## gaseous B(NH3), name: ammineboron
r2SCAN-D4//ωB97X-D3(BJ) results
remark: not checked against measurements; the neutral has a lower form
first vertical ionization energy: 6.26 eV
adiabatic ionisation energy: 6.19 eV
adiabatic electron affinity (AEA) with the anion as a loose complex of fragments: 3.56 eV